Calculated properties

According to a mean-field microkinetic model on r²SCAN+rVV10//rev-vdW-DF2 (worse than guessing on published processes), W growth on W(110) by thermal ALD, half-cycle A: WCl6, half-cycle B: (CH3)3CNH2 (doses: 10 Pa for 2 s then 100 Pa for 10 s, with 5 s purges) (remark: this model missed its lab check; no growth of W, with solid WCl4 favoured; that may be false, as this functional puts deposition too far uphill) has a net W GPC at 100 °C of 0.00 atoms/nm².